Simulation summary

S at the Cl position in tetragonal Cs2AgYCl6 (I4/mmm) (1-in-18 replacement) was studied in GGA-PBEsol, where its net μ_spin per cell equals 1 μB and its largest local magnetic moment (spin contribution) equals 0.377 μB.